Simulation summary

B3Ba3O9V (space group R-3, rhombohedral) by r2SCAN+U shifted to the HSE06 gap => static refractive index n(0) 1.79, ε_inf 3.19, 589 nm refractive index 1.81, Δn(λ → ∞) 0.017, birefringence (λ = 589 nm) 0.020, Abbe coefficient 51
CeCl4H2La (space group P-6m2, hexagonal) by r2SCAN+rVV10 shifted to the HSE06 gap => static refractive index n(0) 1.79, ε_inf 3.19, 589 nm refractive index 1.81, Δn(λ → ∞) 0.105, birefringence (λ = 589 nm) 0.113, Abbe coefficient 53
BFeNa3O7Si (space group P2_1/m, monoclinic) by r2SCAN+U shifted to the HSE06 gap => static refractive index n(0) 1.99, ε_inf 3.98, 589 nm refractive index 2.47, Δn(λ → ∞) 0.507, birefringence (λ = 589 nm) 1.693, direct optical absorption onset E_onset at 1 μm⁻¹ 1.54 eV
C6H4CrErNO6 (space group P2_12_12_1, orthorhombic) by r2SCAN+rVV10 shifted to the HSE06 gap => static refractive index n(0) 1.91, ε_inf 3.67, 589 nm refractive index 1.98, Δn(λ → ∞) 0.129, birefringence (λ = 589 nm) 0.141, Abbe coefficient 18